crystal; space group; functional; volume [Å³/atom]
HfNbN₂; P6̄m2; DFT (LDA); 11
MnRuCo₂Ni₄; Pmm2; DFT-PBEsol; 11
ErV₄Cr₄Fe₄; I4/mmm; DFT-PBE; 13
MoP₂ (molybdenum diphosphide); C2/m; SevenNet-0 (machine-learned potential); 15